- Ti5VAl2C4 in P-3m1: MACE-MPA-0 (machine-learned potential) Voigt–Reuss–Hill shear modulus 105.2 GPa, Hill Young's modulus EH 256.3 GPa, stiffness matrix element C11 342.4 GPa, stiffness matrix element C12 116.7 GPa, stiffness matrix element C13 65.78 GPa, stiffness matrix element C33 225.4 GPa